Calculated properties

Within rev-vdW-DF2, Cu-substituted NiSi2(111) (Si-terminated, one Si → Cu, site depth 4.6 Å) is found to have a Δz of Cu from the topmost clean-surface atoms (positive outward) of -4.62 angstrom, an off-site displacement of Cu of 0.00 angstrom, a nearest Cu–Ni separation of 2.46 angstrom, a nearest Cu–Si separation of 2.62 angstrom, a Bader charge on Cu of 0.04 e and a max. host atom displacement of 0.11 angstrom. Within HSE06 (partly with r²SCAN force constants) + T-matrix and Boltzmann transport, a Fe atom occupying a C lattice site (Fe_{C}) in beta-SiC (+2 charge state with 2 unpaired spins, iron displaced to an interstitial-like position next to its vacated site, excluding scattering by free carriers) (remark: the same calculation in r2SCAN missed its lab check on dopants that give free carriers; the defect's scattering is probably a little low; leaves out scattering by the defect's spin or reorientation; may not be converged in the phonon mesh; from a small supercell, whose images affect the defect strongly) is found to have a threshold defect concentration (10% decrease in lattice thermal conductivity κ_lat, 300 K) of 1.9e+18 cm⁻³ and a threshold defect concentration (50% decrease in lattice thermal conductivity κ_lat, 300 K) of 3.9e+19 cm⁻³. Within B3LYP-D4/C-PCM, the cleavage of the Si–Ge bond by HF in water for the SiH2(OH)-Ge(SiH3)3 cluster model of SiGe (associative attack at 1 molar etchant, with 3 more water molecules included explicitly) (remark: this method missed its lab check; ωB97M-V's barriers for Ge and SiGe are far above those from measured etch rates) is found to have a ΔG at 25 °C from the lower to the upper of the two points defining the ωB97M-V barrier of 66.8 kJ/mol. The reaction CH3O3S* + H* → MeSO3H at a full inhibitor layer of methanesulfonic acid (bound by MeSO3H + OH* → CH3SO3* + H2O; 3.4 per nm²) on amorphous SiO2 with 4.1 OH per nm² (1.45 nm² cell) was studied in r²SCAN+rVV10 (remark: one patch of a glass that a learned potential made; the slab has a lower form), where its Bader charge of the reacting Si atom at the transition state equals 3.36 e and its Bader charge of the reacting H atom at the transition state equals 0.64 e. Within transition-state theory on ωB97M-V//r²SCAN+rVV10, the reaction O-H* + Hf(NMe2)4 → O-Hf(NMe2)3* + HNMe2 (first ligand exchange) on hydroxylated hexagonal La2O3(0001) with a surface OH concentration of 10.0 × 10¹⁴ cm⁻² (periodic surface cell, 1.20 nm²) (remark: r2SCAN+rVV10 missed its lab check on barriers; the products lie above the transition state) is found to have a lg(k/s⁻¹), adsorbed state → TS, at 100 °C of 7.1, a lg(k/s⁻¹), adsorbed state → TS, at 200 °C of 8.2, a lg(k/s⁻¹), adsorbed state → TS, at 300 °C of 8.9 and a lg(k/s⁻¹), adsorbed state → TS, at 400 °C of 9.4. An As substitutional paired with a Sb substitutional (As_{Si}–Sb_{Si}) in Si (charge 0, atom: Si with 3 Si at 2.35 Å and 1 As at 2.36 Å, 2.4 Å from the defect) was studied in r²SCAN ΔSCF (remark: such values missed their lab check; one k-point can split like atoms by about 0.3 eV; the frozen core may make Si's shifts 10 to 20% too large), where its Si 2p BE shift vs. pristine crystal equals 0.22 eV, its Si 2p initial-state CLS vs. defect-free bulk equals 0.32 eV and its screening contribution to the Si 2p binding-energy shift with respect to the pristine crystal equals -0.10 eV. Within r²SCAN-D4//ωB97X-D3(BJ), gaseous WSF3⁻ (singlet, anion of: trifluorosulfidotungsten) is found to have a singlet-to-triplet electronic energy change of 0.19 eV. Within transition-state theory on rev-vdW-DF2//r²SCAN+rVV10, dichlorobis(cyclopentadienyl)hafnium adsorbed on β-Si3N4(0001) with 6.0 OH and 6.0 NH per nm² (1.50 nm² cell) (remark: not checked against measurements; the slab has a lower form) is found to have an activation energy for molecular desorption from the Arrhenius equation at 250 °C of 0.53 eV, a log10 of the molecular desorption rate constant in s⁻¹ at 150 °C of 11.4 and a log10 of the molecular desorption rate constant in s⁻¹ at 250 °C of 12.6.